First-principles data

Q: What does DFT (r2SCAN) give for a neutral Pd interstitial in Ba2SrPd9 (C2/m) (36-atom cell) (remark: doubtful: the average over energy may be far from the value at the Fermi level itself, and can even change the other way)?
A: The average DOS within approximately ±0.4 eV of the Fermi level is 0.651 states/eV per atom.

Q: What does DFT (r2SCAN) give for Pt2Si2Zn(110) (C2/m) (8.2 Å film)?
A: The calculated VBM–CBM gap is 0.0 eV.